When a 2D sheet of NbSe<sub>2</sub> (No. 194) (3-layer-thick film) is calculated with PBE+D3(BJ), the cleavage energy E<sub>cl</sub> is 0.59 J m⁻².

When a sheet of BeCl2 (P-3m1) (2 layers) is calculated with r2SCAN+D4, the cleavage energy E<sub>cl</sub> is 0.18 J m⁻².

When a 2D sheet of FeNbSe<sub>4</sub> (No. 8) (1-layer-thick film) is calculated with MACE-MPA-0 (machine-learned potential) (remark: doubtful: it includes the strain energy of another functional's geometry), the cleavage energy E<sub>cl</sub> is -0.03 J m⁻².

When a 2D sheet of CrAlO<sub>2</sub>Cl<sub>2</sub> (No. 25) (2-layer-thick film) is calculated with rev-vdW-DF2, the cleavage energy E<sub>cl</sub> is 0.23 J m⁻².